Calculated properties

We ran HSE06 on CuHg2AlS4 [I-4] and found that its calculated direct band gap is 1.38 eV, its calculated band gap with SOC is 1.37 eV, its density is 5.86 g cm⁻³ and its decomposition energy ΔEd (compound minus competing phases) is 7 meV/atom.
We ran r2SCAN+rVV10 on YIn2S4 [R-3m] and found that its modulus of rigidity (G) is 9 GPa and its Young's modulus is 25 GPa.
We ran r2SCAN on Mn2Pd3 [I4/mmm] and found that its E_f is -0.48 eV atom⁻¹.
When the (111) surface of Sm2ErGa2 [P4/mbm] is calculated with r2SCAN, the WF is 3.48 eV.